Calculated properties

PBE predicts that Ba3Hf2SnO9 (Cmmm, orthorhombic) (P = 10 GPa) has an electron band mass of 0.56 m_e.